Computed values

Compound, System, Method, Remark, Result
gas-phase reaction SiCl(CH3)3 + SiH(OSiH3)3 → SiH(CH3)3 + SiCl(OSiH3)3, second reactant: a molecular model of a hydride; surface modeled: silica, ωB97X-D3(BJ), -, "ΔrS(298 K, 1 bar) 10.9 J/(mol K)"
the gas-phase oxidative addition Ir(MeCp) + Cl2 → Ir(MeCp)Cl2, -, ωB97X-D3(BJ), -, "ΔrS(298 K, 1 bar) -170.4 J/(mol K); ΔZPVE from reactants to products 10.5 kJ/mol"
gas-phase ligand exchange TiH(CH3)Cp2 + SiH4 → TiH2Cp2 + SiH3CH3, -, ωB97X-D3(BJ), -, "ΔrS(298 K, 1 bar) 8.3 J/(mol K); ΔZPVE from reactants to products 0.7 kJ/mol"
gas-phase silylation reaction Hf(N(CH3)2)4 + SiH2Cl2 → Hf(N(CH3)2)3(SiHCl2) + HN(CH3)2, -, ωB97X-D3(BJ), -, "ΔrS(298 K, 1 bar) -2.0 J/(mol K); ΔZPVE from reactants to products 13.1 kJ/mol"
gas-phase insertion Al(CH3CH(CH3)O)(CH3)2 + GeH2 → Al(CH3CH(CH3)O)(GeH2CH3)(CH3), -, ωB97X-D3(BJ), -, "ΔrS(298 K, 1 bar) -172.8 J/(mol K); ΔZPVE from reactants to products 17.6 kJ/mol"
gas-phase formation of AlHF2 and CH4 from AlH(CH3)F and HF by protonolysis, -, ωB97X-D3(BJ), -, "ΔrS(298 K, 1 bar) -15.9 J/(mol K); ΔZPVE from reactants to products 6.8 kJ/mol"
gas-phase ligand exchange Ir(Me-amd)(CO)2 + SiH3N(CH3)2 → Ir(N(CH3)2)(CO)2 + SiH3N(C(CH3)(NCH3))(CH3), "Me-amd: N,N'-dimethylacetamidinate", ωB97X-D3(BJ), -, "ΔrS(298 K, 1 bar) -9.4 J/(mol K); ΔZPVE from reactants to products 2.2 kJ/mol"
the gas-phase reaction Mo(Me-amd)3 + NH3 → Mo(NH2)(Me-amd)2 + HMe-amd, "Me-amd: N,N'-dimethylacetamidinato", PBE0-D3(BJ), not checked against measurements; a ground state's spin is unsure, ΔS_rxn at 298 K and 1 bar 46 J/(mol K)
the gas-phase protolysis Ir(acac)(CO)2 + PH3 → Ir(PH2)(CO)2 + Hacac, "Hacac: acetylacetone (enol), acac: acetylacetonate", ωB97X-D3(BJ), -, "ΔrS(298 K, 1 bar) 47.9 J/(mol K); ΔZPVE from reactants to products 5.8 kJ/mol"
gas-phase ligand exchange PtH2(MeCp)(CH3) + SiH4 → PtH3(MeCp) + SiH3CH3, -, ωB97X-D3(BJ), -, "ΔrS(298 K, 1 bar) 17.1 J/(mol K); ΔZPVE from reactants to products 2.0 kJ/mol"
gas-phase formation of SiH4 and CH3OH from SiH3OCH3 and H2 by protonolysis, -, ωB97X-D3(BJ), -, "ΔrS(298 K, 1 bar) 15.9 J/(mol K); ΔZPVE from reactants to products 14.0 kJ/mol"
the gas-phase protolysis GaF3 + HN(CH3)2 → Ga(N(CH3)2)F2 + HF, -, ωB97X-D3(BJ), -, "ΔrS(298 K, 1 bar) -16.0 J/(mol K); ΔZPVE from reactants to products -7.9 kJ/mol"